Relaxed structures from a DFT study of the reaction GeH4 → GeH3* + H* (dissociative adsorption) on bare Cu(111)

They can include metastable forms and reference structures, such as a clean host or a free molecule. Learned potentials proposed many of the starting structures, and made any amorphous part.

A slab (Cu64GeH4), relaxed in r2SCAN+rVV10 with the first 32 atoms held:
69
Lattice="10.07 0 0 -5.035 8.7209 0 0 0 22.5" pbc="T T F"
Cu 0 1.454 6
Cu 2.518 1.454 6
Cu 5.035 1.454 6
Cu 7.553 1.454 6
Cu -1.259 3.634 6
Cu 1.259 3.634 6
Cu 3.776 3.634 6
Cu 6.294 3.634 6
Cu -2.517 5.814 6
Cu 0 5.814 6
Cu 2.517 5.814 6
Cu 5.035 5.814 6
Cu -3.776 7.994 6
Cu -1.259 7.994 6
Cu 1.259 7.994 6
Cu 3.776 7.994 6
Cu 1.259 0.727 8.056
Cu 3.776 0.727 8.056
Cu 6.294 0.727 8.056
Cu 8.811 0.727 8.056
Cu 0 2.907 8.056
Cu 2.517 2.907 8.056
Cu 5.035 2.907 8.056
Cu 7.552 2.907 8.056
Cu -1.259 5.087 8.056
Cu 1.259 5.087 8.056
Cu 3.776 5.087 8.056
Cu 6.294 5.087 8.056
Cu -2.518 7.267 8.056
Cu 0 7.267 8.056
Cu 2.518 7.267 8.056
Cu 5.035 7.267 8.056
Cu 2.514 0.001 10.092
Cu 5.029 0.006 10.096
Cu 7.543 0.02 10.107
Cu 10.062 0.004 10.098
Cu 1.256 2.187 10.097
Cu 3.773 2.189 10.097
Cu 6.279 2.189 10.095
Cu 8.806 2.183 10.085
Cu -0.023 4.355 10.111
Cu 2.529 4.359 10.102
Cu 5.046 4.373 10.133
Cu 7.53 4.359 10.108
Cu -1.262 6.543 10.089
Cu 1.253 6.543 10.085
Cu 3.78 6.534 10.115
Cu 6.273 6.539 10.122
Cu 5.01 1.422 12.132
Cu 0.009 1.46 12.121
Cu 2.509 1.455 12.129
Cu 1.251 3.637 12.121
Cu -2.499 5.84 12.107
Cu -0.007 5.816 12.129
Cu 2.48 5.823 12.107
Cu -3.772 8.026 12.128
Cu -1.265 7.995 12.133
Cu 1.249 7.996 12.127
Cu 3.758 8.026 12.117
Cu 7.547 1.453 12.171
Cu -1.267 3.638 12.173
Cu 3.781 3.607 12.159
Cu 6.273 3.608 12.228
Cu 5.031 5.878 12.235
H 7.59 2.887 13.109
H 4.97 6.062 13.973
Ge 4.823 4.434 14.213
H 6.003 4.162 15.149
H 3.553 4.381 15.069

A slab (Cu64GeH4), relaxed in r2SCAN+rVV10 with the first 32 atoms held:
69
Lattice="10.07 0 0 -5.035 8.7209 0 0 0 22.5" pbc="T T F"
Cu 0 1.454 6
Cu 2.518 1.454 6
Cu 5.035 1.454 6
Cu 7.553 1.454 6
Cu -1.259 3.634 6
Cu 1.259 3.634 6
Cu 3.776 3.634 6
Cu 6.294 3.634 6
Cu -2.517 5.814 6
Cu 0 5.814 6
Cu 2.517 5.814 6
Cu 5.035 5.814 6
Cu -3.776 7.994 6
Cu -1.259 7.994 6
Cu 1.259 7.994 6
Cu 3.776 7.994 6
Cu 1.259 0.727 8.056
Cu 3.776 0.727 8.056
Cu 6.294 0.727 8.056
Cu 8.811 0.727 8.056
Cu 0 2.907 8.056
Cu 2.517 2.907 8.056
Cu 5.035 2.907 8.056
Cu 7.552 2.907 8.056
Cu -1.259 5.087 8.056
Cu 1.259 5.087 8.056
Cu 3.776 5.087 8.056
Cu 6.294 5.087 8.056
Cu -2.518 7.267 8.056
Cu 0 7.267 8.056
Cu 2.518 7.267 8.056
Cu 5.035 7.267 8.056
Cu 2.509 0.004 10.1
Cu 5.026 0.002 10.094
Cu 7.543 0.003 10.097
Cu 10.061 0.004 10.1
Cu 1.249 2.186 10.1
Cu 3.766 2.185 10.098
Cu 6.285 2.194 10.118
Cu 8.802 2.184 10.098
Cu -0.006 4.368 10.093
Cu 2.507 4.367 10.096
Cu 5.032 4.362 10.116
Cu 7.535 4.361 10.117
Cu -1.265 6.546 10.095
Cu 1.251 6.545 10.097
Cu 3.765 6.546 10.096
Cu 6.284 6.545 10.098
Cu 5.012 1.446 12.121
Cu 7.552 1.448 12.131
Cu -0.007 1.457 12.137
Cu 2.503 1.458 12.138
Cu -1.253 3.639 12.12
Cu 1.247 3.64 12.139
Cu 3.748 3.638 12.128
Cu -2.522 5.836 12.124
Cu -0.009 5.822 12.134
Cu 2.504 5.821 12.135
Cu 5.018 5.835 12.128
Cu -3.787 8.002 12.139
Cu -1.27 7.999 12.139
Cu 1.247 7.999 12.133
Cu 3.765 8 12.138
Cu 6.275 3.644 12.206
H 5.975 3.691 14.007
H 7.382 1.841 14.954
H -1.895 4.22 15.101
Ge 6.971 3.292 15.159
H 6.188 3.471 16.458

A slab (Cu64GeH4), relaxed in r2SCAN+rVV10 with the first 32 atoms held:
69
Lattice="10.07 0 0 -5.035 8.7209 0 0 0 22.5" pbc="T T F"
Cu 0 1.454 6
Cu 2.518 1.454 6
Cu 5.035 1.454 6
Cu 7.552 1.454 6
Cu -1.259 3.634 6
Cu 1.259 3.634 6
Cu 3.776 3.634 6
Cu 6.294 3.634 6
Cu -2.518 5.814 6
Cu 0 5.814 6
Cu 2.518 5.814 6
Cu 5.035 5.814 6
Cu -3.776 7.994 6
Cu -1.259 7.994 6
Cu 1.259 7.994 6
Cu 3.776 7.994 6
Cu 1.259 0.727 8.056
Cu 3.776 0.727 8.056
Cu 6.294 0.727 8.056
Cu 8.811 0.727 8.056
Cu 0 2.907 8.056
Cu 2.518 2.907 8.056
Cu 5.035 2.907 8.056
Cu 7.552 2.907 8.056
Cu -1.259 5.087 8.056
Cu 1.259 5.087 8.056
Cu 3.776 5.087 8.056
Cu 6.294 5.087 8.056
Cu -2.518 7.267 8.056
Cu 0 7.267 8.056
Cu 2.518 7.267 8.056
Cu 5.035 7.267 8.056
Cu 2.51 0.005 10.1
Cu 5.028 0.001 10.094
Cu 7.544 0.002 10.095
Cu 10.062 0.005 10.099
Cu 1.251 2.186 10.099
Cu 3.768 2.185 10.099
Cu 6.286 2.194 10.118
Cu 8.805 2.185 10.097
Cu -0.006 4.367 10.095
Cu 2.508 4.367 10.096
Cu 5.036 4.36 10.119
Cu 7.538 4.361 10.117
Cu -1.265 6.545 10.096
Cu 1.25 6.544 10.096
Cu 3.766 6.545 10.095
Cu 6.287 6.546 10.098
Cu 5.015 1.443 12.123
Cu 7.556 1.444 12.12
Cu -0.006 1.458 12.137
Cu 2.504 1.457 12.137
Cu -1.251 3.638 12.126
Cu 1.249 3.64 12.137
Cu 3.75 3.638 12.127
Cu -2.522 5.833 12.128
Cu -0.008 5.82 12.134
Cu 2.505 5.822 12.133
Cu 5.019 5.837 12.122
Cu -3.786 8.003 12.137
Cu -1.269 7.998 12.137
Cu 1.25 7.997 12.133
Cu 3.766 7.999 12.138
Cu 6.291 3.642 12.21
H 6.518 3.749 14.002
H 5.57 1.634 14.977
H 4.206 3.743 14.98
Ge 5.597 3.147 15.131
H 6.246 3.564 16.448

A slab (Cu64GeH4), relaxed in r2SCAN+rVV10 with the first 32 atoms held:
69
Lattice="10.07 0 0 -5.035 8.7209 0 0 0 22.5" pbc="T T F"
Cu 0 1.454 6
Cu 2.518 1.454 6
Cu 5.035 1.454 6
Cu 7.553 1.454 6
Cu -1.259 3.634 6
Cu 1.259 3.634 6
Cu 3.776 3.634 6
Cu 6.294 3.634 6
Cu -2.517 5.814 6
Cu 0 5.814 6
Cu 2.517 5.814 6
Cu 5.035 5.814 6
Cu -3.776 7.994 6
Cu -1.259 7.994 6
Cu 1.259 7.994 6
Cu 3.776 7.994 6
Cu 1.259 0.727 8.056
Cu 3.776 0.727 8.056
Cu 6.294 0.727 8.056
Cu 8.811 0.727 8.056
Cu 0 2.907 8.056
Cu 2.517 2.907 8.056
Cu 5.035 2.907 8.056
Cu 7.552 2.907 8.056
Cu -1.259 5.087 8.056
Cu 1.259 5.087 8.056
Cu 3.776 5.087 8.056
Cu 6.294 5.087 8.056
Cu -2.518 7.267 8.056
Cu 0 7.267 8.056
Cu 2.518 7.267 8.056
Cu 5.035 7.267 8.056
Cu 5.032 0.003 10.087
Cu 7.548 0.023 10.112
Cu 1.252 2.186 10.098
Cu 3.769 2.182 10.09
Cu 6.285 2.188 10.086
Cu 8.802 2.18 10.075
Cu -0.022 4.355 10.118
Cu 2.517 4.37 10.095
Cu 5.043 4.356 10.111
Cu 7.541 4.376 10.111
Cu -1.275 6.537 10.115
Cu 1.252 6.546 10.085
Cu 3.774 6.536 10.088
Cu -3.774 6.55 10.147
Cu -2.539 8.716 10.12
Cu 5.034 8.712 10.113
Cu -0.008 1.48 12.107
Cu 2.516 1.489 12.131
Cu 5.012 1.453 12.118
Cu 1.254 3.643 12.133
Cu 3.755 3.627 12.127
Cu 0.024 5.815 12.128
Cu 2.494 5.816 12.129
Cu 4.969 5.784 12.138
Cu -1.232 8.021 12.111
Cu 1.252 8 12.128
Cu 3.738 8 12.121
Cu 7.541 1.455 12.179
Cu -1.251 3.613 12.169
Cu 6.275 3.615 12.184
Cu -2.449 5.803 12.197
Cu -3.793 8.085 12.214
H 7.548 2.902 13.108
H -2.355 5.963 13.918
H -3.622 8.075 13.928
Ge 6.125 6.442 14.045
H 5.901 6.306 15.55

A slab (Cu64GeH4), relaxed in r2SCAN+rVV10 with the first 32 atoms held:
69
Lattice="10.07 0 0 -5.035 8.7209 0 0 0 22.5" pbc="T T F"
Cu 0 1.454 6
Cu 2.518 1.454 6
Cu 5.035 1.454 6
Cu 7.553 1.454 6
Cu -1.259 3.634 6
Cu 1.259 3.634 6
Cu 3.776 3.634 6
Cu 6.294 3.634 6
Cu -2.517 5.814 6
Cu 0 5.814 6
Cu 2.517 5.814 6
Cu 5.035 5.814 6
Cu -3.776 7.994 6
Cu -1.259 7.994 6
Cu 1.259 7.994 6
Cu 3.776 7.994 6
Cu 1.259 0.727 8.056
Cu 3.776 0.727 8.056
Cu 6.294 0.727 8.056
Cu 8.811 0.727 8.056
Cu 0 2.907 8.056
Cu 2.517 2.907 8.056
Cu 5.035 2.907 8.056
Cu 7.552 2.907 8.056
Cu -1.259 5.087 8.056
Cu 1.259 5.087 8.056
Cu 3.776 5.087 8.056
Cu 6.294 5.087 8.056
Cu -2.518 7.267 8.056
Cu 0 7.267 8.056
Cu 2.518 7.267 8.056
Cu 5.035 7.267 8.056
Cu 5.029 0.026 10.109
Cu 7.548 0 10.099
Cu 1.251 2.185 10.097
Cu 3.769 2.183 10.086
Cu 6.288 2.183 10.082
Cu 8.802 2.187 10.088
Cu -0.006 4.366 10.096
Cu 2.529 4.356 10.119
Cu 5.029 4.382 10.107
Cu 7.53 4.369 10.144
Cu -3.766 6.535 10.108
Cu -1.276 6.534 10.118
Cu 1.247 6.547 10.084
Cu 3.772 6.548 10.097
Cu -2.537 8.714 10.11
Cu 5.029 8.719 10.099
Cu -0.011 1.463 12.128
Cu 2.491 1.451 12.115
Cu 7.558 1.451 12.118
Cu -1.245 3.616 12.124
Cu 1.258 3.635 12.133
Cu 0.022 5.814 12.127
Cu 2.504 5.822 12.123
Cu 5.005 5.866 12.15
Cu -1.249 8.019 12.111
Cu 1.249 8.001 12.126
Cu 3.746 8.013 12.149
Cu 5.023 1.461 12.182
Cu 3.765 3.639 12.179
Cu 6.275 3.612 12.162
Cu -2.472 5.792 12.239
Cu -3.817 8.006 12.163
H 5.021 2.917 13.119
H -2.371 5.716 13.983
Ge -3.778 6.559 14.186
H 5.488 5.589 15.058
H -3.314 7.698 15.1

A slab (Cu64GeH4), relaxed in r2SCAN+rVV10 with the first 32 atoms held:
69
Lattice="10.07 0 0 -5.035 8.7209 0 0 0 22.5" pbc="T T F"
Cu 0 1.454 6
Cu 2.518 1.454 6
Cu 5.035 1.454 6
Cu 7.553 1.454 6
Cu -1.259 3.634 6
Cu 1.259 3.634 6
Cu 3.776 3.634 6
Cu 6.294 3.634 6
Cu -2.517 5.814 6
Cu 0 5.814 6
Cu 2.517 5.814 6
Cu 5.035 5.814 6
Cu -3.776 7.994 6
Cu -1.259 7.994 6
Cu 1.259 7.994 6
Cu 3.776 7.994 6
Cu 1.259 0.727 8.056
Cu 3.776 0.727 8.056
Cu 6.294 0.727 8.056
Cu 8.811 0.727 8.056
Cu 0 2.907 8.056
Cu 2.517 2.907 8.056
Cu 5.035 2.907 8.056
Cu 7.552 2.907 8.056
Cu -1.259 5.087 8.056
Cu 1.259 5.087 8.056
Cu 3.776 5.087 8.056
Cu 6.294 5.087 8.056
Cu -2.518 7.267 8.056
Cu 0 7.267 8.056
Cu 2.518 7.267 8.056
Cu 5.035 7.267 8.056
Cu 5.031 0.004 10.088
Cu 7.548 0.021 10.12
Cu 1.251 2.186 10.097
Cu 3.768 2.187 10.093
Cu 6.283 2.184 10.082
Cu 8.802 2.182 10.081
Cu -2.525 4.381 10.119
Cu -0.022 4.354 10.121
Cu 2.512 4.37 10.093
Cu 5.044 4.37 10.13
Cu -3.769 6.536 10.107
Cu -1.276 6.538 10.122
Cu 1.252 6.546 10.086
Cu 3.774 6.543 10.093
Cu -2.539 8.716 10.113
Cu 5.024 8.717 10.096
Cu 0.003 1.455 12.111
Cu 2.505 1.462 12.131
Cu 5.006 1.454 12.12
Cu 1.257 3.636 12.131
Cu 3.762 3.641 12.125
Cu 0.021 5.815 12.127
Cu 2.505 5.82 12.125
Cu -1.248 8.025 12.116
Cu 1.247 8 12.129
Cu 3.745 8.009 12.142
Cu 7.539 1.457 12.182
Cu -1.252 3.614 12.174
Cu 6.275 3.614 12.164
Cu -2.472 5.824 12.23
Cu 5.007 5.844 12.163
Cu -3.818 8.008 12.155
H 7.535 2.907 13.105
H -2.34 5.803 13.991
Ge 6.248 6.49 14.189
H -3.472 7.719 15.037
H 5.564 5.487 15.123

A slab (Cu64GeH4), relaxed in r2SCAN+rVV10 with the first 32 atoms held:
69
Lattice="10.07 0 0 -5.035 8.7209 0 0 0 22.5" pbc="T T F"
Cu 0 1.454 6
Cu 2.518 1.454 6
Cu 5.035 1.454 6
Cu 7.552 1.454 6
Cu -1.259 3.634 6
Cu 1.259 3.634 6
Cu 3.776 3.634 6
Cu 6.294 3.634 6
Cu -2.518 5.814 6
Cu 0 5.814 6
Cu 2.518 5.814 6
Cu 5.035 5.814 6
Cu -3.776 7.994 6
Cu -1.259 7.994 6
Cu 1.259 7.994 6
Cu 3.776 7.994 6
Cu 1.259 0.727 8.056
Cu 3.776 0.727 8.056
Cu 6.294 0.727 8.056
Cu 8.811 0.727 8.056
Cu 0 2.907 8.056
Cu 2.518 2.907 8.056
Cu 5.035 2.907 8.056
Cu 7.552 2.907 8.056
Cu -1.259 5.087 8.056
Cu 1.259 5.087 8.056
Cu 3.776 5.087 8.056
Cu 6.294 5.087 8.056
Cu -2.518 7.267 8.056
Cu 0 7.267 8.056
Cu 2.518 7.267 8.056
Cu 5.035 7.267 8.056
Cu 2.513 0.006 10.091
Cu 7.543 0.001 10.093
Cu 1.254 2.183 10.096
Cu 3.768 2.181 10.091
Cu 6.284 2.203 10.118
Cu 8.805 2.181 10.096
Cu -0.004 4.365 10.096
Cu 2.51 4.385 10.118
Cu 5.025 4.364 10.093
Cu 7.547 4.364 10.095
Cu -1.284 6.537 10.118
Cu 1.253 6.549 10.094
Cu 3.787 6.535 10.117
Cu 6.286 6.548 10.093
Cu 0.012 8.714 10.115
Cu 5.009 8.715 10.118
Cu -0.007 1.462 12.13
Cu 2.509 1.458 12.134
Cu 5.024 1.461 12.126
Cu 7.544 1.473 12.116
Cu -1.252 3.629 12.125
Cu 1.248 3.636 12.13
Cu 3.755 3.623 12.117
Cu -0.021 5.811 12.116
Cu -3.778 8.018 12.117
Cu -1.271 8 12.126
Cu 6.286 3.64 12.189
Cu -2.527 5.818 12.189
Cu 2.51 5.824 12.181
Cu 5.041 5.811 12.174
Cu 1.253 7.998 12.188
Cu 3.763 7.996 12.18
H 6.283 5.095 13.128
Ge 2.537 7.26 14.294
H 2.521 5.849 14.902
H 1.295 7.976 14.853
H 3.749 7.976 14.908
